Computed values

## (0001) face of 4H-SiC with one hydrogen atom bonded to every surface silicon atom, etch step (*C)3Si• + CF4(g) → (*C)3SiF + CF3(g) (the dangling bond taking F from CF4), 0.98 nm² cell
r²SCAN+rVV10 results
remark: on the hexagonally stacked one of this polytype's two terraces
calculated gap of the thin slab with its surface states (before the step): 1.74 eV
calculated gap of the thin slab with its surface states (at the transition state): 0.85 eV
calculated gap of the thin slab with its surface states (after the step, with any gaseous product gone): 2.82 eV

## amorphous phase of Na2Si2O5, reaction Na-O + NH3 → Na-NH2 + H-O of one molecule with one Na-O bond, at one 2.33 Å bond picked as typical, with the attacked Na bonded to 5 O, and the leaving O to 1 Si and 3 Na at angles of 94°, 101° and 113° to the bond
PBE0-D3(BJ) on r²SCAN+rVV10 geometries results
remark: the same calculation in r2SCAN+rVV10 missed its lab check on reaction energies; a learned potential made the glass; other bonds change too; the search is unsure in glasses with a metal; the attacked bond doesn't fully break
reaction energy (from the free gas and the empty glass, negative if favourable): 1.65 eV

## (111) surface of germanium with one F atop every top-layer Ge atom, etch step (*Ge)3GeF + MeOH(g) → (*Ge)3Ge(OCH3) + HF(g) (MeOH replacing F), 1.25 nm² cell
transition-state theory on rev-vdW-DF2//r²SCAN+rVV10 results
remark: r2SCAN+rVV10 missed its lab check on barriers; the products lie above the transition state
log10 of the rate of crossing the barrier in s⁻¹ (from the gas at 1 Torr, per free site, 25 °C): 3.6
log10 of the rate of crossing the barrier in s⁻¹ (from the gas at 1 Torr, per free site, 250 °C): 2.4
log10 of the rate of crossing the barrier in s⁻¹ (from the gas at 1 Torr, per free site, 600 °C): 1.9
log10 of the rate constant of crossing the barrier in s⁻¹ (from the adsorbed state, 25 °C): 6.8
log10 of the rate constant of crossing the barrier in s⁻¹ (from the adsorbed state, 250 °C): 9.2
log10 of the rate constant of crossing the barrier in s⁻¹ (from the adsorbed state, 600 °C): 10.5

## amorphous phase of As2Se3, reaction Se-Se + HF → Se-F + H-Se of one molecule with one Se-Se bond, mean over 3 typical bonds
r²SCAN+rVV10 results
remark: barely checked against measurements; a learned potential made the glass; probably about 0.2 eV too low, to judge by coupled cluster on molecules; many such bonds gave no path; at some sites the attacked bond doesn't fully break
transition-state energy (relative to the free gas and the empty glass): 1.70 eV
activation barrier (from the molecule's lowest state beside the bond): 2.08 eV

## clean GaN(10-10) surface, ordered monolayer of the phosphonic acid C8H19O3P (R-PO(OH)2 → RPO3H* + H*, R = octyl, H* on a surface anion), 4.06 molecules per nm², 2 per cell
BEEF-vdW on rev-vdW-DF2 geometries results
remark: not checked against measurements; protons moved, so the layer isn't quite the equation's product
reaction energy per molecule (from the uncoated surface and the gas, negative if favourable): -4.41 eV

## m-HfO2(001) on a-SiO2, O atom (bonded to 1 Si at 1.59 Å and 1 Hf at 1.99 Å with an angle of 141°; 4.6 Å from the defect's centre; 1.3 Å into the amorphous SiO2 from the interface) at an O vacancy (charge -1; spin moment 1 μB; 0.6 Å into the amorphous SiO2 from the interface) in a stack
PBEsol ΔSCF on HSE06 geometries results
remark: atoms' shifts narrowly missed their lab check; one small model of the interface; the mean of any spin-split line
core-level O 1s binding-energy shift (relative to the same atom without the defect): -0.32 eV

## pristine (001) facet of m-HfO2, surface Hf atom (bonded to 4 O, and to 2 O of the adsorbate; 0.8 Å below the adsorbate-free surface's top heavy atom) beside reacted H2O2 (split into HO2 (on Hf) and H (on O)), coverage 0.95 per nm²
r²SCAN ΔSCF on r²SCAN+rVV10 geometries results
remark: its lab check passed, but had no case like this; the surface is metastable, as it has a lower form; its calibration, in a metal, may not carry over; other products may be lower; less sure for a transition metal in a compound
core-level Hf 4f7/2 binding energy (from the vacuum level of the adsorbate-free surface, calibrated to one measured line): 21.99 eV

## (0001)-oriented β-Si3N4 with 6.0 NH2 and 6.0 NH surface species per nm², band of the symmetric N-H stretch of NH2 bonded to Si (one mode per cell) at the reacting site before the step N-H* + N-HfCl3* → (N)2HfCl2* + HCl (earlier: HfCl4 binds at N-H and loses Cl as HCl), 1.5 nm² cell
rev-vdW-DF2 results
remark: not checked against measurements
infrared intensity (per cell, field normal to the surface): 2.6 km/mol

## clean AlN(0001)-(2×2) with Al adatoms, reaction AlCl3(g) → AlCl2* + Cl* (dissociative adsorption; AlCl2 goes to the Al adatom and Cl to the Al rest atom) at an adatom and the nearest rest atom (bare Al and bare Al), 1.00 nm² cell
rev-vdW-DF2//r²SCAN+rVV10 results
remark: not checked against measurements
adsorption energy before reaction (negative if bound): -3.09 eV

## surface reaction SiHCl3(ad) → SiCl3(ad) + H(ad) on the Si termination of C54-TiSi2(111) in the presence of 13.2 preadsorbed F atoms per nm², 1.36 nm² cell
r²SCAN+rVV10//rev-vdW-DF2 results
remark: the same calculation in rev-vdW-DF2 missed its lab check on clean surfaces' barriers; the barrier may be too high, as the path starts above the reactants' lowest state; the surface itself rearranges; counts from the reactant's rearranged layer; the top may be too high, as its layer is in a higher form than the reactant's; the search may have missed a lower arrangement of the layer; may include a further rebuilding of the surface; the layer is metastable
energy of the transition state relative to the gas-phase reactant: 1.96 eV

## Al vacancy near the interface of SiO2 on polar Al0.25Ga0.75N surfaces, 3.1 Å into the Al0.25Ga0.75N from interface 1, the metal face, (0001), of Al0.25Ga0.75N against SiO2, at a site bonded to 4 N
r2SCAN meta-GGA results
remark: one site in one model; includes a wider rearrangement of the stack; not converged with the cell's size; the same calculation in HSE06 missed its lab check
effective correlation energy U (charge -2): 0.33 eV

## a 4-atom W cluster on α-cristobalite SiO2(101) with 2.4 OSiMe3 and 2.4 OH per nm²
r²SCAN+rVV10 results
remark: this method missed its lab check; reactions weren't searched for, so a lower one may exist
energy of a form that breaks surface bonds, relative to the lowest intact form: -3.52 eV